| Formula | Symmetry | Functional | Remark | Axial strain ε$_a$ (%) at a volume strain of 1% | Percentage lattice strain Δc/c at 1% volume dilatation |
|---|---|---|---|---|---|
| Co$_3$Ru | P$\bar{6}$m2 | DFT-r2SCAN | Frozen waves, with the older PAW data and other k-points and smearing, don't reproduce the mode at 144 cm⁻¹, so its frequency and any shift are doubtful | 0.33 | 0.34 |